rev-vdW-DF2 gives SiHMe3 adsorbed on bare NiAl(110) (associative (non-dissociative) adsorption at 1.08 nm⁻²) a shortest interfacial H-Ni bond, adsorbate H to substrate Ni of 1.71 Å. vdW-DF2 predicts that SiHMe3 adsorbed on bare NiSi(010), in the setting Pnma, whose b is the shortest axis (coverage 0.89 per nm², intact) (remark: the thin slab distorts; the surface is metastable, as it has a lower form) has a shortest interfacial H-Ni bond, adsorbate H to substrate Ni of 1.82 Å. rev-vdW-DF2 predicts that C2H6 on Ni-terminated δ-Ni2Si(100), axes b < a < c has a nearest-neighbour H_ads–Ni_surf distance of 1.82 Å, a maximum C-H bond length within the adsorbate of 1.13 Å and a C–C bond length in the adsorbate of 1.52 Å.